DFT results

* orthorhombic MgCdZn$_{2}$O$_{4}$ (No. 65), neutral Mg-on-Cd antisite defect, pure-element reservoirs, 32-atom supercell: PBEsol energy of formation -3.62 eV
* In2TeS4 (I4/m), (100) surface, 10.9 Å film: HSE06 E$_{vac}$ − E$_{CBM}$ 4.36 eV
* NaBaTa2O6 (Cmmm), neutral Ta vacancy, 30-atom cell, from the pure elements: r2SCAN energy of formation 9.45 eV
* tetragonal Sr$_{4}$SbTe$_{2}$Cl(100) surface (No. 139), t$_{film}$ = 9.8 Å: PBEsol E$_{vac}$ − E$_{CBM}$ 2.55 eV
* orthorhombic YNiGeSi(001) surface (No. 63), t$_{film}$ = 6.0 Å: r2SCAN DOS near E$_{F}$ (about ±0.2 eV) 0.732 states/eV per atom
* Zr6NO (P-31c), P substituting for O, 1 in 4: SevenNet-0 (machine-learned potential) energy of substitution 3.27 eV
* orthorhombic LaZr$_{2}$Sn (No. 63): PET-OMat-S (machine-learned potential) softest optical mode frequency at q = 0 (negative if unstable) 53.60 cm^-1
* Ga3NPSb (Imm2), (100) surface, 3.7 Å film: r2SCAN+D3(BJ)-ATM WF 4.31 eV
* Fe2Co2Ge, (0001) film, about 12 Å thick (on the ordered crystal's own axes), with Ru for the outermost Fe: r2SCAN net magnetic moment μ 1.65 μB per atom
* tetragonal CeZn$_{2}$Al$_{2}$ (No. 139): PBEsol cell volume per atom 18.5 Å3/atom
* tetragonal SrRuSb$_{2}$(100) surface (No. 129), t$_{film}$ = 10.9 Å: r2SCAN+D3(BJ)-ATM WF 3.97 eV
* monoclinic MnZn$_{2}$O$_{3}$ (No. 9), neutral Zn monovacancy (site 2 of 2), simulation box of 36 atoms: HSE06 calculated largest gap near E$_{F}$ 1.433 eV, calculated energy separation between the highest filled and lowest empty states 1.433 eV, total spin magnetic moment of the cell 2 μ_B, maximum site-projected spin moment 4.487 μ_B